Relaxed structures from a DFT study of these cases:
- an O vacancy with added N near the interface of amorphous SiO2 on β-Ga2O3(-201)
- an O vacancy near the interface of amorphous SiO2 on β-Ga2O3(-201)

They can include metastable forms and reference structures, such as a clean host or a free molecule. Learned potentials proposed many of the starting structures, and made any amorphous part.

A periodic cell (Ga60NO155Si33, charge -1), relaxed in r2SCAN:
249
Lattice="10.5862 0 0 0.3246 10.5813 0 0 0 27.0751" pbc="T T T"
Ga 4.104 6.855 0.317
Ga 7.999 0.602 0.39
Ga 10.27 2.895 0.663
Ga 1.768 4.771 0.702
O 9.793 1.109 0.837
O 3.523 5.173 0.83
O 5.833 7.187 0.904
O 8.052 9.4 0.897
O 1.44 3.029 1.109
O 8.973 6.546 1.055
O 2.079 0.333 1.223
O 10.768 8.894 1.266
O 6.941 1.652 1.415
O 3.036 8.012 1.389
Ga 6.381 8.85 1.354
O 4.124 2.383 1.48
O 6.301 4.479 1.459
O 5.135 10.122 1.528
O 9.07 3.873 1.573
O 0.835 5.994 1.681
Ga 4.566 4.093 2.223
Ga 0.162 0.078 2.291
Ga 7.447 3.245 2.323
Ga 6.592 6.108 2.331
Ga 9.042 8.462 2.277
Ga 5.321 1.218 2.36
Ga 2.483 2.099 2.413
Ga 3.535 9.612 2.441
Ga 1.486 7.549 2.45
Ga 9.698 5.469 2.552
O 7.214 7.997 2.982
O 0.797 1.532 3.307
O 1.716 9.318 3.336
O 9.531 10.057 3.26
O 2.984 3.688 3.392
O 5.083 5.682 3.38
O 10.052 7.29 3.42
O 3.495 0.749 3.469
O 5.787 2.876 3.465
O 7.958 5.31 3.451
O 6.382 0.085 3.63
O 8.548 2.269 3.642
O 0.151 4.373 3.717
O 4.562 8.529 3.673
O 2.34 6.526 3.783
Ga 8.043 0.603 4.185
Ga 10.237 2.683 4.213
Ga 1.856 4.816 4.254
Ga 4.061 6.869 4.285
Ga 6.214 9.037 4.286
Ga 1.543 9.427 5.246
Ga 3.411 0.94 5.324
Ga 5.59 3.087 5.281
Ga 7.769 5.237 5.306
Ga 9.932 7.334 5.3
O 7.288 3.554 5.848
O 1.038 7.764 5.842
O 3.227 9.832 5.842
O 5.102 1.402 5.865
O 9.472 5.65 5.871
O 0.044 0.051 5.99
O 7.888 0.726 6.049
O 6.571 6.435 6.005
O 8.71 8.53 5.972
O 2.245 2.155 6.061
O 10.091 2.82 6.069
O 4.425 4.269 6.065
O 1.679 4.92 6.105
O 3.849 7.032 6.115
O 6.012 9.17 6.097
Ga 9.38 10.053 7.045
Ga 6.093 0.371 7.143
Ga 0.692 1.571 7.087
Ga 8.292 2.47 7.085
Ga 2.886 3.675 7.13
Ga 10.502 4.551 7.116
Ga 5.05 5.793 7.117
Ga 2.083 6.667 7.102
Ga 7.193 7.936 7.122
Ga 4.236 8.801 7.142
O 9.501 1.222 8.073
O 3.279 5.416 8.13
O 0.531 6.088 8.122
O 5.448 7.542 8.105
O 2.681 8.203 8.108
O 7.614 9.694 8.089
O 4.852 10.361 8.118
O 6.765 1.891 8.162
O 1.093 3.318 8.157
O 8.944 3.962 8.15
O 10.422 8.945 8.208
O 1.709 0.479 8.288
O 3.918 2.603 8.34
O 6.106 4.71 8.294
O 8.26 6.815 8.255
Ga 9.936 7.289 8.832
Ga 7.773 5.159 8.915
Ga 1.509 9.396 8.855
Ga 3.37 0.951 8.973
Ga 5.581 3.069 8.985
Ga 9.372 1.324 9.928
Ga 3.152 5.518 10.004
Ga 5.29 7.64 9.991
Ga 7.426 9.856 9.988
Ga 0.925 3.435 10.054
O 7.014 8.104 10.372
O 9.188 10.212 10.356
O 0.46 1.74 10.539
O 4.847 5.939 10.498
O 2.617 3.873 10.596
O 9.831 7.316 10.675
O 4.207 8.912 10.679
O 1.327 9.408 10.679
O 3.165 1.137 10.777
O 5.502 3.222 10.811
O 7.674 5.244 10.755
O 2.028 6.755 10.775
O 6.013 0.404 10.894
O 10.325 4.559 10.953
O 8.366 2.251 11.223
Ga 7.973 7.045 11.6
Ga 10.228 9.166 11.603
Ga 0.468 6.165 11.691
Ga 2.704 8.374 11.725
Ga 1.502 0.707 11.903
Ga 5.788 4.875 11.906
Ga 3.566 2.808 11.977
Ga 4.689 10.47 11.961
Ga 6.414 1.949 12.117
Ga 8.68 4.117 12.055
O 8.638 8.665 12.443
O 10.393 0.159 12.628
O 6.359 6.537 12.608
O 2.947 10.003 12.677
O 4.719 1.583 12.825
O 4.156 4.43 12.85
O 0.692 7.862 12.828
Ga 9.126 1.405 12.889
O 1.941 2.311 12.906
O 8.982 5.989 12.948
O 1.393 5.165 13.026
O 3.639 7.309 13.014
N 6.973 3.679 13.055
O 5.697 9.398 13.213
O 7.51 0.739 13.408
O 9.716 3.069 13.369
Ga 7.485 9.52 13.546
Ga 3.071 5.704 13.566
Ga 0.854 3.526 13.731
Ga 5.378 7.658 13.713
Si 8.415 6.591 14.424
Si 0.56 7.886 14.459
O 7.395 7.871 14.547
Si 6.988 3.872 14.77
O 0.882 9.384 14.946
O 1.668 6.864 15.061
O 9.783 7.237 15.061
O 7.793 5.269 15.158
O 4.829 7.256 15.403
O 7.66 2.578 15.539
O 5.508 3.981 15.507
O 0.769 4.176 15.458
O 9.256 0.382 15.638
O 3.153 5.17 15.679
Si 1.516 5.496 15.949
Si 0.489 10.444 16.09
O 1.143 1.154 16.292
Si 8.098 1.281 16.372
O 3.244 2.791 16.438
Si 4.191 4.099 16.401
Si 4.848 8.048 16.761
O 3.903 9.394 16.847
O 6.844 0.371 16.885
O 6.371 8.495 17.167
Si 2.108 2.021 17.29
O 0.946 5.946 17.373
O 0.533 9.559 17.437
O 8.888 1.718 17.714
O 4.489 4.573 17.938
O 4.236 7.153 17.992
Si 6.745 9.821 17.997
O 2.985 1.066 18.236
O 8.083 4.157 18.179
O 1.278 2.969 18.324
Si 3.805 10.13 18.297
Si 10.754 6.286 18.746
O 9.131 6.448 18.693
Si 4.861 5.914 18.799
O 6.463 6.146 18.815
O 5.361 10.169 18.832
Si 8.427 2.736 18.853
Si 1.008 9.213 18.939
O 7.993 9.558 19.015
Si 7.891 5.483 19.089
O 2.597 9.437 19.16
O 0.746 7.668 19.304
O 7.053 2.217 19.561
Si 0.596 3.461 19.719
O 0.514 5.074 19.743
O 10.566 10.109 19.837
O 9.69 2.844 19.856
O 4.294 5.902 20.321
Si 9.013 9.82 20.254
O 7.896 4.999 20.637
O 8.129 0.483 21.102
Si 6.952 1.57 21.052
O 1.378 3.073 21.059
O 5.513 0.876 21.308
O 9.094 8.58 21.301
O 3.323 10.29 21.721
Si 4.388 5.599 21.925
Si 7.301 4.371 22.01
O 3.545 2.314 22.125
O 7.332 2.752 22.084
Si 4.138 0.832 22.16
O 5.733 4.734 22.159
Si 2.334 3.347 22.325
O 3.027 4.807 22.336
O 0.881 8.804 22.53
Si 9.817 8.68 22.756
Si 2.163 9.791 22.808
O 4.512 6.884 22.91
O 8.266 4.941 23.165
O 1.187 0.602 23.277
O 9.281 10.033 23.492
O 9.309 7.372 23.569
O 4.514 0.557 23.709
O 1.491 3.099 23.715
O 3.056 9.202 24.016
Si 8.268 6.238 24.131
O 6.727 6.649 24.257
Si 0.942 1.725 24.391
Si 5.219 7.201 24.37
O 5.536 8.789 24.592
Si 4.398 9.905 24.638
O 9.951 1.609 24.753
Si 9.009 0.256 24.896
O 8.724 5.811 25.603
O 4.281 6.722 25.58
O 7.693 0.74 25.664
O 1.709 1.415 25.798
O 9.93 9.693 25.898
O 4.095 10.442 26.134
O 0.238 7.23 26.303
O 1.805 9.374 26.326
Si 2.272 0.158 26.674
O 10.715 4.635 26.71
Si 0.374 8.78 26.694
Si 9.794 6.041 26.772

A periodic cell (Ga60NO155Si33, net moment 1 μB), relaxed in r2SCAN:
249
Lattice="10.5862 0 0 0.3246 10.5813 0 0 0 27.0751" pbc="T T T"
Ga 4.1 6.85 0.31
Ga 7.998 0.605 0.38
Ga 10.268 2.898 0.649
Ga 1.764 4.772 0.696
O 9.789 1.114 0.842
O 3.518 5.175 0.844
O 5.827 7.187 0.901
O 8.052 9.405 0.897
O 1.432 3.036 1.124
O 8.97 6.546 1.054
O 2.073 0.335 1.228
Ga 6.379 8.851 1.33
O 10.765 8.893 1.267
O 6.945 1.652 1.415
O 3.036 8.012 1.388
O 4.12 2.388 1.48
O 6.299 4.484 1.459
O 5.137 10.123 1.527
O 9.073 3.87 1.576
O 0.835 5.989 1.688
Ga 4.563 4.098 2.218
Ga 0.158 0.086 2.285
Ga 5.322 1.222 2.347
Ga 7.447 3.247 2.313
Ga 6.59 6.114 2.326
Ga 9.039 8.466 2.273
Ga 2.48 2.103 2.413
Ga 1.48 7.555 2.436
Ga 3.53 9.618 2.426
Ga 9.696 5.469 2.542
O 7.207 8.004 2.977
O 0.795 1.53 3.32
O 1.711 9.322 3.333
O 9.53 10.059 3.265
O 2.986 3.687 3.404
O 5.084 5.686 3.384
O 10.045 7.293 3.419
O 3.493 0.753 3.466
O 5.787 2.882 3.461
O 7.957 5.317 3.45
O 6.373 0.104 3.638
O 8.538 2.282 3.658
O 0.136 4.384 3.732
O 4.546 8.544 3.677
O 2.324 6.54 3.79
Ga 8.04 0.609 4.177
Ga 10.233 2.687 4.207
Ga 1.848 4.823 4.239
Ga 4.051 6.878 4.263
Ga 6.204 9.049 4.264
Ga 1.538 9.433 5.228
Ga 3.413 0.946 5.311
Ga 5.593 3.088 5.269
Ga 7.773 5.233 5.294
Ga 9.932 7.331 5.288
O 3.215 9.847 5.847
O 5.095 1.415 5.88
O 7.282 3.561 5.868
O 9.462 5.658 5.894
O 1.027 7.779 5.853
O 0.048 0.049 6.006
O 6.58 6.429 6.014
O 8.72 8.527 5.986
O 7.889 0.724 6.053
O 2.251 2.152 6.077
O 10.092 2.819 6.076
O 4.433 4.264 6.073
O 1.673 4.921 6.099
O 3.849 7.037 6.103
O 6.017 9.178 6.084
Ga 9.388 10.049 7.041
Ga 6.097 0.367 7.128
Ga 0.697 1.567 7.087
Ga 8.301 2.466 7.073
Ga 2.89 3.674 7.117
Ga 10.508 4.551 7.109
Ga 5.051 5.798 7.093
Ga 2.079 6.674 7.075
Ga 7.2 7.939 7.102
Ga 4.232 8.81 7.11
O 9.501 1.223 8.081
O 3.267 5.418 8.103
O 0.539 6.087 8.132
O 5.45 7.562 8.079
O 2.689 8.199 8.112
O 7.613 9.691 8.092
O 4.857 10.359 8.123
O 6.778 1.884 8.172
O 1.097 3.321 8.164
O 8.95 3.956 8.166
O 10.415 8.956 8.242
O 1.703 0.488 8.314
O 6.09 4.73 8.315
O 8.247 6.833 8.287
O 3.915 2.617 8.37
Ga 9.939 7.287 8.831
Ga 7.774 5.161 8.889
Ga 1.516 9.393 8.857
Ga 3.374 0.95 8.974
Ga 5.594 3.067 8.96
Ga 9.352 1.34 9.923
Ga 3.078 5.552 9.945
Ga 5.256 7.727 9.927
Ga 0.932 3.434 10.046
Ga 7.417 9.858 9.971
O 4.773 6.027 10.42
O 6.974 8.121 10.418
O 9.158 10.243 10.398
O 0.423 1.764 10.573
O 2.616 3.904 10.611
O 9.809 7.311 10.685
O 4.167 8.953 10.671
O 1.315 9.428 10.69
O 3.145 1.161 10.785
O 5.572 3.263 10.815
O 7.636 5.23 10.757
O 1.996 6.785 10.758
O 5.987 0.409 10.866
O 10.329 4.572 10.953
O 8.335 2.275 11.242
Ga 7.976 7.05 11.601
Ga 10.22 9.171 11.603
Ga 5.69 4.987 11.678
Ga 0.477 6.176 11.703
Ga 2.688 8.376 11.74
Ga 1.49 0.701 11.901
Ga 3.54 2.809 11.992
Ga 8.713 4.139 12.006
Ga 4.667 10.465 11.959
Ga 6.401 1.904 12.075
O 8.646 8.652 12.466
O 10.389 0.155 12.646
O 6.363 6.443 12.624
O 2.938 10.004 12.691
O 4.716 1.587 12.811
O 4.239 4.426 12.828
O 0.696 7.856 12.83
Ga 9.124 1.395 12.889
O 1.922 2.316 12.918
O 1.433 5.15 13.012
O 8.969 5.964 12.956
O 3.656 7.277 12.984
N 7.047 3.568 13.183
O 5.698 9.366 13.178
O 7.496 0.739 13.391
O 9.675 3.083 13.363
Ga 7.476 9.514 13.545
Ga 3.108 5.678 13.589
Ga 0.832 3.536 13.734
Ga 5.386 7.628 13.712
Si 8.417 6.578 14.434
O 7.368 7.837 14.521
Si 0.564 7.884 14.464
Si 7.012 3.861 14.929
O 0.89 9.379 14.943
O 1.666 6.853 15.058
O 9.776 7.244 15.055
O 7.81 5.267 15.211
O 0.732 4.188 15.448
O 4.81 7.237 15.394
O 7.691 2.554 15.618
O 5.511 3.972 15.565
O 9.255 0.354 15.654
O 3.143 5.139 15.652
Si 1.504 5.489 15.95
Si 0.494 10.419 16.107
O 1.14 1.131 16.311
Si 8.116 1.231 16.436
O 3.221 2.775 16.44
Si 4.163 4.081 16.432
Si 4.841 8.027 16.759
O 3.899 9.373 16.847
O 6.844 0.338 16.908
O 6.369 8.467 17.15
Si 2.105 1.992 17.314
O 0.956 5.933 17.379
O 0.532 9.517 17.438
O 8.91 1.66 17.77
O 4.439 4.559 17.961
O 4.234 7.131 17.987
Si 6.741 9.775 18.013
O 3.005 1.044 18.24
O 8.108 4.117 18.176
O 1.273 2.94 18.34
Si 3.804 10.1 18.307
O 9.131 6.416 18.684
Si 4.855 5.9 18.811
O 6.461 6.096 18.779
Si 10.753 6.262 18.757
O 5.357 10.117 18.844
Si 8.44 2.707 18.887
Si 1.001 9.188 18.95
O 7.991 9.511 19.022
Si 7.892 5.447 19.082
O 2.589 9.417 19.163
O 0.74 7.644 19.317
O 7.051 2.207 19.57
Si 0.604 3.439 19.741
O 0.52 5.051 19.747
O 10.556 10.091 19.834
O 9.698 2.825 19.891
O 4.304 5.909 20.332
Si 9.006 9.795 20.263
O 7.884 4.971 20.629
O 8.115 0.462 21.097
Si 6.942 1.556 21.061
O 1.401 3.054 21.069
O 5.498 0.87 21.299
O 9.097 8.56 21.311
O 3.314 10.293 21.728
Si 4.39 5.598 21.938
Si 7.297 4.356 22.015
O 7.327 2.736 22.092
Si 4.137 0.824 22.172
O 3.554 2.311 22.168
O 5.732 4.726 22.165
Si 2.342 3.343 22.344
O 3.027 4.806 22.34
O 0.881 8.801 22.54
Si 9.819 8.671 22.766
Si 2.162 9.787 22.822
O 4.515 6.885 22.918
O 8.269 4.937 23.157
O 1.189 0.596 23.3
O 9.278 10.028 23.492
O 9.311 7.365 23.582
O 4.539 0.529 23.709
O 1.482 3.103 23.725
O 3.061 9.194 24.023
Si 8.266 6.23 24.13
O 6.726 6.639 24.259
Si 0.932 1.73 24.399
Si 5.218 7.188 24.382
O 5.531 8.771 24.642
Si 4.401 9.895 24.651
O 9.939 1.613 24.753
Si 9.001 0.257 24.891
O 8.719 5.798 25.602
O 4.273 6.69 25.581
O 7.683 0.739 25.66
O 1.687 1.429 25.816
O 9.923 9.7 25.903
O 4.085 10.458 26.137
O 0.232 7.231 26.304
O 1.8 9.378 26.33
Si 2.262 0.167 26.674
O 10.714 4.635 26.71
Si 0.368 8.782 26.691
Si 9.788 6.041 26.766

A periodic cell (Ga60NO155Si33, charge +1), relaxed in r2SCAN:
249
Lattice="10.5862 0 0 0.3246 10.5813 0 0 0 27.0751" pbc="T T T"
Ga 4.1 6.838 0.303
Ga 7.997 0.599 0.374
Ga 10.271 2.893 0.63
Ga 1.762 4.769 0.69
O 9.783 1.113 0.851
O 3.518 5.167 0.866
O 5.826 7.173 0.909
O 8.053 9.402 0.906
O 1.43 3.037 1.136
O 8.972 6.537 1.055
O 2.074 0.343 1.228
Ga 6.379 8.842 1.313
O 10.766 8.889 1.269
O 6.942 1.647 1.419
O 3.039 8.002 1.385
O 4.125 2.389 1.506
O 6.296 4.478 1.484
O 5.14 10.118 1.523
O 9.076 3.859 1.576
O 0.841 5.98 1.697
Ga 4.547 4.115 2.241
Ga 0.154 0.078 2.279
Ga 7.46 3.233 2.32
Ga 6.598 6.124 2.341
Ga 9.042 8.458 2.271
Ga 5.332 1.2 2.36
Ga 2.459 2.089 2.42
Ga 1.481 7.553 2.43
Ga 3.528 9.608 2.411
Ga 9.701 5.462 2.537
O 7.207 7.996 2.981
O 0.793 1.517 3.331
O 1.718 9.317 3.332
O 9.534 10.048 3.272
O 2.987 3.672 3.416
O 5.089 5.681 3.398
O 10.044 7.284 3.42
O 3.503 0.754 3.462
O 5.783 2.878 3.462
O 7.958 5.302 3.451
O 6.374 0.098 3.648
O 8.535 2.273 3.665
O 0.135 4.378 3.737
O 4.544 8.543 3.678
O 2.325 6.535 3.792
Ga 8.047 0.594 4.182
Ga 10.233 2.682 4.209
Ga 1.845 4.821 4.24
Ga 4.048 6.88 4.269
Ga 6.204 9.038 4.265
Ga 1.545 9.427 5.226
Ga 3.415 0.941 5.31
Ga 5.596 3.082 5.277
Ga 7.778 5.227 5.297
Ga 9.939 7.327 5.288
O 5.097 1.409 5.884
O 7.285 3.554 5.87
O 9.465 5.655 5.897
O 1.034 7.774 5.859
O 3.22 9.843 5.852
O 0.053 0.041 6.009
O 6.584 6.422 6.019
O 8.726 8.519 5.992
O 7.891 0.717 6.056
O 2.255 2.148 6.078
O 10.094 2.815 6.077
O 4.435 4.259 6.078
O 1.68 4.919 6.103
O 3.854 7.033 6.111
O 6.019 9.168 6.089
Ga 9.394 10.042 7.041
Ga 6.105 0.358 7.125
Ga 0.697 1.562 7.082
Ga 8.305 2.46 7.076
Ga 2.889 3.673 7.117
Ga 10.509 4.548 7.108
Ga 5.057 5.793 7.098
Ga 2.085 6.669 7.087
Ga 7.206 7.929 7.104
Ga 4.24 8.801 7.118
O 9.504 1.218 8.083
O 3.281 5.413 8.118
O 0.543 6.081 8.136
O 5.455 7.549 8.096
O 2.694 8.199 8.119
O 7.617 9.684 8.094
O 4.864 10.352 8.129
O 6.781 1.875 8.177
O 1.101 3.32 8.163
O 8.956 3.95 8.172
O 1.702 0.489 8.318
O 6.097 4.72 8.316
O 8.251 6.828 8.296
O 10.416 8.954 8.251
O 3.912 2.612 8.372
Ga 9.945 7.281 8.832
Ga 7.779 5.154 8.896
Ga 1.518 9.392 8.853
Ga 3.375 0.944 8.96
Ga 5.595 3.06 8.957
Ga 9.352 1.344 9.923
Ga 0.928 3.445 10.039
Ga 3.132 5.525 9.967
Ga 5.286 7.67 9.951
Ga 7.428 9.853 9.965
O 6.994 8.119 10.425
O 9.166 10.245 10.401
O 4.825 5.972 10.473
O 0.429 1.769 10.566
O 2.625 3.881 10.61
O 9.834 7.316 10.689
O 4.194 8.918 10.687
O 1.337 9.428 10.695
O 3.15 1.123 10.787
O 5.54 3.229 10.81
O 7.656 5.234 10.761
O 2.027 6.764 10.755
O 5.994 0.408 10.862
O 10.34 4.575 10.963
O 8.34 2.276 11.25
Ga 8.007 7.053 11.598
Ga 10.232 9.171 11.605
Ga 0.499 6.17 11.707
Ga 2.691 8.343 11.723
Ga 5.771 4.914 11.775
Ga 1.48 0.714 11.887
Ga 4.707 10.444 11.925
Ga 3.539 2.816 11.984
Ga 8.716 4.143 12.026
Ga 6.421 1.928 12.076
O 8.663 8.659 12.476
O 10.398 0.161 12.641
O 6.36 6.488 12.611
O 2.958 10 12.666
O 4.718 1.58 12.792
O 4.216 4.433 12.847
O 0.721 7.858 12.828
Ga 9.132 1.399 12.912
O 1.931 2.308 12.915
O 1.46 5.146 13.012
O 8.973 5.975 12.959
O 3.665 7.289 13.004
N 6.982 3.665 13.114
O 5.71 9.378 13.184
O 7.493 0.747 13.37
O 9.698 3.086 13.358
Ga 7.494 9.52 13.558
Ga 0.852 3.539 13.746
Ga 3.109 5.704 13.66
Ga 5.402 7.647 13.742
Si 8.425 6.586 14.444
O 7.374 7.848 14.53
Si 0.574 7.895 14.466
Si 6.992 3.877 14.869
O 0.899 9.392 14.937
O 1.672 6.851 15.052
O 9.785 7.257 15.052
O 7.805 5.272 15.192
O 4.799 7.236 15.4
O 7.668 2.557 15.548
O 5.503 3.986 15.543
O 0.732 4.198 15.45
O 9.255 0.376 15.615
O 3.14 5.15 15.663
Si 1.498 5.497 15.968
Si 0.489 10.439 16.098
O 1.136 1.151 16.292
Si 8.106 1.254 16.398
O 3.222 2.784 16.423
Si 4.171 4.084 16.436
Si 4.831 8.033 16.768
O 3.885 9.375 16.839
O 6.848 0.343 16.876
O 6.361 8.478 17.136
Si 2.102 2.008 17.304
O 0.939 5.955 17.381
O 0.517 9.54 17.429
O 8.905 1.7 17.719
O 4.445 4.564 17.96
O 4.222 7.134 17.989
Si 6.74 9.79 17.995
O 3.001 1.058 18.225
O 8.095 4.137 18.169
O 1.276 2.964 18.324
Si 3.796 10.114 18.297
O 9.121 6.431 18.692
Si 4.849 5.907 18.82
O 6.452 6.115 18.785
Si 10.741 6.279 18.768
O 5.354 10.133 18.82
Si 8.437 2.722 18.864
Si 0.988 9.209 18.945
O 7.987 9.525 19.003
Si 7.882 5.46 19.086
O 2.578 9.437 19.152
O 0.732 7.665 19.312
O 7.056 2.2 19.545
Si 0.604 3.449 19.732
O 0.517 5.062 19.748
O 10.541 10.11 19.827
O 9.698 2.829 19.865
O 4.29 5.913 20.336
Si 8.993 9.801 20.257
O 7.873 4.975 20.628
Si 6.924 1.56 21.041
O 8.085 0.454 21.099
O 1.405 3.054 21.055
O 5.467 0.898 21.263
O 9.092 8.561 21.299
O 3.295 10.303 21.728
Si 4.376 5.6 21.943
Si 7.282 4.356 22.011
O 7.311 2.738 22.073
Si 4.129 0.826 22.168
O 3.534 2.308 22.217
O 5.719 4.73 22.167
Si 2.324 3.347 22.348
O 3.012 4.809 22.344
O 0.872 8.804 22.539
Si 9.81 8.668 22.757
Si 2.151 9.791 22.823
O 4.502 6.887 22.927
O 8.255 4.93 23.157
O 1.174 0.594 23.317
O 9.263 10.019 23.491
O 9.303 7.361 23.574
O 4.575 0.492 23.685
O 1.443 3.114 23.719
O 3.054 9.199 24.024
Si 8.257 6.228 24.121
O 6.72 6.642 24.263
Si 0.902 1.74 24.396
Si 5.206 7.174 24.392
O 5.504 8.75 24.705
Si 4.396 9.896 24.65
O 9.909 1.616 24.753
Si 8.983 0.252 24.885
O 8.714 5.797 25.597
O 4.265 6.642 25.585
O 7.664 0.726 25.663
O 1.644 1.449 25.829
O 9.916 9.704 25.908
O 4.068 10.501 26.121
O 0.233 7.23 26.309
O 1.797 9.385 26.336
Si 2.245 0.185 26.664
O 10.713 4.633 26.712
Si 0.365 8.784 26.686
Si 9.783 6.04 26.755
